First-principles data

r²SCAN run on WRu3Ge4 in R3, No. 146, neutral Ge on the Ru site (Ge_Ru), simulation box of 32 atoms finished: average outward displacement of the defect's nearest neighbors = 0.040 Å, largest displacement of a host atom = 0.309 Å
mBEEF run on Na3Ba3AsSb2, (10-10) film, around 7 Å in thickness, indices relative to the ordered structure's axes, outermost Ba exchanged for Ca finished: E_vac − E_CBM = 3.4 eV
DD-RSH-CAM run on Sr2CaP2O8 in R-3m, No. 166, Ge incorporated on the P sublattice (Ge_P), substitution level 1/8 (remark: doubtful: the run may have ended in a false, metastable or unconverged electronic or spin state) finished: theoretical largest eigenvalue gap in the neighborhood of the Fermi level = 7.911 eV, theoretical electronic gap between occupied and empty levels = 0.000 eV, maximum atom-resolved spin moment = 0.732 μB
r²SCAN run on SrInB2O6 in R-3, Cd substituting for In, 1 in 4 finished: a = 5.014 Å, c-axis length = 17.32 Å, average distance from the impurity site to the 6 nearest atoms = 2.198 Å, lattice volume change on a per-atom basis = 0.532 %